Calculated properties

1. zincblende gallium antimonide, substitutional Co impurity at the Ga site, net charge: -1, number of unpaired electrons: 3: r²SCAN displacement of Co from the lattice site 0.02 Å